With DFT-PBEsol, we obtain for (Ga, Cl) co-doped anatase TiO2 (2 Ga_Ti + 2 Cl_O in 8 f.u.) (stress-free P21 structure, lowest-energy arrangement identified, parent anatase axes, a ≤ b) (remark: not checked against measurements; the anatase cell is probably only metastable; includes local shifts around the defects) an average Ti polar off-centering along a of 0.006 Å, a b component of the average Ti polar displacement of 0.006 Å, an average polar displacement of Ti along c of 0.000 Å and an ionic polarization calculated from formal charges of 7.1 μC/cm2. With hybrid DFT (HSE06), we obtain for a C dangling bond (backed by three Si) near the interface of Al2O3 on 4H-SiC(0001) (1.0 Å into the 4H-SiC from interface 2, the C face, (000-1), of 4H-SiC against Al2O3, total charge +1, reaction: C-H → bare C + H in a nearby bond) (remark: one path at one site in one model; this method missed its lab check) a forward energy barrier of 2.82 eV. Calculations on the gas-phase reaction Cu(hfac)(NH3) → Cu(hfac) + NH3 (hfac: hexafluoroacetylacetonato) with ωB97M(2)//PBE0-D3(BJ) (remark: this method missed its lab check) yield a BDE_298 of 146.1 kJ/mol. Calculations on a Zn atom (neighbours O at 1.97, 2.09, 2.13 and 2.16 Å; H at 1.65 Å; nearest metal Zn at 3.03 Å; 1.65 Å from the defect) at an O vacancy holding one H (charge +1; as H on metal; the missing O was bonded to 2 Ga and 1 Zn; nearest metals Zn at 2.2 Å, Ga at 2.2 Å, Ga at 2.4 Å, Zn at 2.8 Å and Ga at 3.2 Å) in amorphous InGaZnO4 with LAK on r²SCAN geometries (remark: such values missed their lab check; a learned potential made the glass) yield a zinc-67 quadrupolar coupling C_Q of -8.1 MHz and a η_Q of 0.41. Calculations on the band of the torsion of CH3 bonded to N (mixed with the torsion of CH3 bonded to C; 2 modes per cell) at the reacting site after the step N-H* + Hf(NEtMe)4 → N-Hf(NEtMe)3* + HNEtMe on NH2/NH-terminated β-Si3N4(0001) (6.0 NH2 nm⁻², 6.0 NH nm⁻²) (computational cell 1.5 nm² in area) with DFT-PBEsol (remark: such values missed their lab check in r2SCAN+rVV10; the product may have lower forms; less sure, as it couples to atoms that were held) yield an intensity-weighted average harmonic wavenumber of 308 1/cm. Calculations on the reaction NH2NH* → NH2N* + H* on Ru(0001) with r²SCAN+rVV10//rev-vdW-DF2 (remark: the same calculation in rev-vdW-DF2 missed its lab check) yield a forward activation barrier from the adsorbed reactant of 1.33 eV. With DFT (r2SCAN), we obtain for an In atom (bonded to 6 O at 2.11 to 2.32 Å) in a-In–Ga–Zn–O with cation ratio In:Ga:Zn = 3:1:1 (pristine structure from quench run 3) (remark: such values missed their lab check, which had only other elements; a learned potential made the glass) a ¹¹⁵In quadrupole coupling C_Q (eQV_zz/h) of 86 MHz and a η_Q of 0.74. With binary-encounter-Bethe (BEB) theory on Hartree-Fock orbitals with an ωB97M-V threshold, we obtain for gaseous VCl3(SMe) (name: trichloro(methanethiolato)vanadium) (remark: not checked against measurements; Hartree-Fock's electronic state may differ from DFT's) a total electron-impact ionization cross section at 10 eV of 0.118 Å², a total electron-impact ionization cross section at 12 eV of 0.424 Å², a total electron-impact ionization cross section at 15 eV of 2.30 Å², a total electron-impact ionization cross section at 20 eV of 6.51 Å², a total electron-impact ionization cross section at 30 eV of 12.2 Å² and a total electron-impact ionization cross section at 50 eV of 17.0 Å². Calculations on the Mo-terminated A15 Mo3Al(001) / 8.2 Cl atoms per nm² / AlMo2-terminated A15 Mo3Al(001) junction (layers listed bottom to top, close-packed directions aligned) with DFT-PBEsol (remark: the same calculation in r2SCAN missed its lab check; an idealized interface; a lower structure may exist) yield an interface-stack work of separation, weakest plane of 1.87 J/m^2. Calculations on the Rh adatom on RhSi(011) (MnP-type, Si-terminated) (bulk-terminated, minimum-surface-energy termination) with RPBE + transition-state theory with r²SCAN vibrations (remark: the same calculation in r2SCAN missed its lab check on pure metals' adatoms) yield a log₁₀(D_∥ / cm² s⁻¹) of the defect at 300 °C, parallel to [100] of -13.4, a log10 surface mass diffusivity δD [cm³/s], stoichiometric crystal, [100] direction, 100 °C of -44.2, a log10 surface mass diffusivity δD [cm³/s], stoichiometric crystal, [100] direction, 300 °C of -31.9 and a log10 surface mass diffusivity δD [cm³/s], stoichiometric crystal, [100] direction, 400 °C of -28.5. Calculations on the gas-phase reaction LaCp3(C2H4) → LaCp3 + C2H4 with a collision-limit estimate on PBE0-D3(BJ) (remark: not checked against measurements; at the collision or kT/h limit) yield a log10 k_∞ (s⁻¹), upper bound, 200 °C of 13.0. Calculations on the reaction [C4H9S]* + Mo(cht)(CO)3 → [C4H9S]Mo(cht)(CO)2* + CO (Mo(cht)(CO)3 = tricarbonyl(cycloheptatriene)molybdenum) at a full inhibitor layer of butanethiol (bound by BuSH → C4H9S* + ½ H2; 5.6 per nm²), less one molecule per cell, on bare TiN(100) (1.78 nm² cell) with r²SCAN+rVV10 (remark: not checked against measurements; a spectator ligand has slipped on or left its metal; the reference layer relaxed to a lower form) yield an E(separated products) − E(separated reactants) of 2.30 eV. With hybrid DFT (HSE06), we obtain for substitutional N at the O site in a-InGaZnO with In:Ga:Zn = 2:2:1 (remark: a learned potential made the glass; not checked against measurements, and a related check on crystals missed; a single hole may be bound too weakly) a SD of the (+1/0) CTL over sites of 0.37 eV, a SD of the (0/-1) CTL over sites of 0.34 eV, a standard deviation σ of the site-resolved (+1/0) charge-state transition levels referenced to the valence-band maximum of 0.37 eV and a standard deviation σ of the site-resolved (0/-1) charge-state transition levels referenced to the valence-band maximum of 0.38 eV. Calculations on the displacement of one H2O from [Cu(H2O)6]²⁺(aq) by C2H2N3⁻(aq) to form [Cu(C2H2N3)(H2O)5]⁺(aq) (ligand, in any protonation state: 1,2,4-triazole) with LC-ωPBE-D3(BJ)/SMD//B3LYP-D4 with no outer waters (remark: the same calculation in ωB97M-V/SMD missed its lab check; the method's mean absolute error on like measurements is 8.8 log units) yield a log10 K_assoc at T = 25 °C of 14.8. With PBE0-D3(BJ)//ωB97X-D3(BJ), we obtain for gaseous SnHI2 (name: hydridodiiodotin) (remark: not checked against measurements) a VIE of 8.21 eV, an adiabatic IE of 7.61 eV and an EA (adiabatic) of 3.25 eV. With r²SCAN+rVV10//rev-vdW-DF2, we obtain for the reaction CHCHCHCH* → CHCHCHC* + H* on Si-terminated tetragonal MoSi2(112) (remark: not checked against measurements) a ΔE_rxn (species adsorbed separately) of -0.37 eV. With PBE0-D3(BJ), we obtain for the gas-phase reaction MoCl2(NH2)3 → MoCl(NH2)3 + Cl a d(Mo-Cl) to the leaving ligand in the reactant of 2.335 Å, a total Mayer-Wiberg bond order to the leaving ligand of 0.73, a relaxed force constant of the cleaved bond, before cleavage of 178 N/m, a q_Bader(leaving ligand) in the reactant of -0.58 e and an electronic dissociation energy to frozen fragments of 390 kJ/mol. Calculations on substitutional N at the O site in a-InGaZnO with In:Ga:Zn = 4:1:1 (charge +1, as N bonded to an O, with O bonded to In at 2.25 Å, In at 2.35 Å, In at 2.57 Å, and N bonded to Ga at 1.94 Å, In at 2.22 Å, In at 2.30 Å) with DFT (r2SCAN) (remark: a learned potential made the glass) yield an O–N distance of 1.531 Å, a highest harmonic frequency from a partial Hessian of the defect atoms only of 737 1/cm, a Bader charge q_Bader of that O of -0.89 e and a Bader charge q_Bader of that N of -0.90 e. With HSE06 on r²SCAN+rVV10 geometries, we obtain for antipolar o-ZrO2 (Pbca) with 6.25% Sc cation substitution compensated by 1.56% vacancies on the O sublattice (epitaxially strained to the (111) plane of the polar phase at +1% biaxial strain, in its own lowest-energy orientation, single Zr30Sc2O63 SQS) (remark: not checked against measurements) an energy relative to the polar o-phase (Pca2_1) film of 0.0 meV per formula unit. Calculations on the gas-phase DEA pathway of CHF2CH2 with CHF2⁻ as the ionic fragment and CH2 as the neutral fragment (parent molecule: 2,2-difluoroethyl radical) with ωB97M-V//ωB97X-D3(BJ) (remark: not checked against measurements) yield a thermodynamic energy threshold E_thr at 0 K of 3.66 eV. With r²SCAN+rVV10, we obtain for (Be, W) co-doped anatase TiO2 (1 Be_Ti + 1 W_Ti in 8 f.u.) (stress-free P1 structure, lowest-energy arrangement identified, parent anatase axes, a ≤ b) (remark: this method missed its lab check; the cell is polar, so this may be a frozen ferroelectric's response) a frequency of the soft mode polarized along a of 223 1/cm, a soft-mode wavenumber along b of 231 1/cm, a soft-mode frequency along the c axis of 345 1/cm, a soft-mode fraction of the ionic dielectric constant along a of 0.15, a proportion of the ionic dielectric response along b arising from the soft phonon of 0.14 and a soft-mode fraction of the ionic dielectric constant along c of 0.28. Calculations on a neutral Si atom on Al's site in adsorbate-free AlN(11-20) (simulation box cross-sectional area: 1.07 nm2) with r²SCAN+rVV10 (remark: this method missed its lab check; includes a rearrangement of the surface; the reference has a trapped carrier, so it depends on that one's depth) yield a segregation energy from the fifth atomic layer to the fourth atomic layer (negative if favourable) of -0.23 eV. Calculations on a defect pair of N replacing O and F replacing O in HfO4Zr [Pc, No. 7] (polar orthorhombic phase, Hf and Zr in alternate (001) planes, charge 0, on the O site with 2 Zr at 2.04 to 2.16 Å and 1 Hf at 2.13 Å and the O site with 2 Hf at 2.12 to 2.24 Å and 2 Zr at 2.15 to 2.26 Å, atom: Hf with 5 O at 2.07 to 2.18 Å, 1 N at 2.17 Å and 1 F at 2.26 Å, 2.2 Å from the defect) with HSE06 ΔSCF on r²SCAN geometries (remark: such values missed their lab check, which had only other elements; the frozen core may make Hf's shifts 10 to 20% too large) yield a Hf 4f core-level shift relative to the perfect crystal of -0.17 eV. Calculations on the fourth transition state in the aqueous cleavage of the Si-Si bond of SiH2(SiH3)-SiH3 (a cluster model of silicon) by F⁻ (1 further explicit water, etchant at 1 mol/L, associative path; at this point: H transfer) with ωB97M-V/SMD//B3LYP-D4 yield a net atomic charge of the silicon centre from intrinsic atomic orbitals of 0.90 e and a q_IAO(leaving Si) of -0.08 e. Calculations on N on S's site in free-standing monolayer 1T-ZrS2 with rev-vdW-DF2 (remark: depends on the cell's size; one charge is never the lowest in HSE06 (negative U); such values missed their lab check) yield a (+1/0) CTL above the VBM of -0.56 eV, a (+1/0) CTL below the CBM of 1.70 eV and a vacuum-aligned ε(+1/0) of -7.16 eV. With PBE0-D3(BJ)/SMD//B3LYP-D4 with 12 explicit outer waters, we obtain for the aqueous deprotonation reaction [WO(OH)2(H2O)3]⁺ → [WO(OH)3(H2O)2] + H⁺ (remark: the same calculation in ωB97M-V/SMD missed its lab check; the method's mean absolute error on like measurements is 2.2 log units) a negative base-10 logarithm of the acid dissociation constant at 25 °C of 1.6. With ωB97M-V//ωB97X-D3(BJ), we obtain for the gas-phase dissociation CoH(CO)2⁺ → CoH(CO)⁺ + CO (remark: not checked against measurements; a ground state's spin is unsure) a dissociation energy (T = 0 K) of 1.48 eV. Calculations on perovskite PbZrO3 (stress-free, space group R3c) with DFT-PBEsol (remark: not checked against measurements) yield a frequency of the lowest optical mode at Γ in the 20-atom cell without LO-TO splitting of 41 1/cm and a Gamma-point frequency of the top optical branch (20-atom cell, nonanalytic term omitted) of 771 1/cm. Calculations on a Cu interstitial in rutile O2Sn with r²SCAN with HSE06 band edges (remark: a lower state may be missing; the carriers may be the host's own; a charge may not be stable) yield a most positive stable charge state of 3 e. With r²SCAN+rVV10, we obtain for the etch step (*O)2SiF2 + PF5(g) → (*O)SiF3 + *OPF4 (PF5 breaking the Si-O back bond; once the site has reacted with 1 HF) on OH-functionalized amorphous SiO2 at 4.1 OH/nm² (site: Si, initial bonds: F 1.57 Å, F 1.58 Å, O 1.59 Å, O 1.61 Å, bond broken: 1.59 Å, cell area: 1.45 nm²) (remark: one patch of a glass that a learned potential made; one site of one small amorphous model; the surface is metastable, as it has a lower form; charges from the smooth valence density) a net Bader charge on the atoms originating from the gas at the transition state of -0.12 e and a Bader charge summed over all atoms from the incoming gas in the adsorbed-product configuration of -0.13 e. Calculations on an isolated system of one neutral tellurium atom and one neutral bismuth atom (minimum-energy electronic state among those found) with scalar-relativistic r²SCAN yield a HOMO eigenvalue at an interatomic distance of 0.9 Å of -2.49 eV, a HOMO eigenvalue at an interatomic distance of 1 Å of -2.06 eV, a HOMO eigenvalue at an interatomic distance of 1.1 Å of -2.20 eV, a HOMO eigenvalue at an interatomic distance of 1.2 Å of -2.41 eV, a HOMO eigenvalue at an interatomic distance of 1.3 Å of -2.62 eV and a HOMO eigenvalue at an interatomic distance of 1.4 Å of -2.81 eV. With detailed balance with unit sticking on optB88-vdW//rev-vdW-DF2, we obtain for surface-bound C2H6 on IrSi (011) in the b < a < c axis setting, Si-terminated (remark: the same calculation in rev-vdW-DF2 missed its lab check on binding energies) a log10 of the desorption rate constant in s⁻¹ at 200 °C of 11.0, a log10 of the desorption rate constant in s⁻¹ at 300 °C of 11.4 and a log10 of the desorption rate constant in s⁻¹ at 400 °C of 11.6.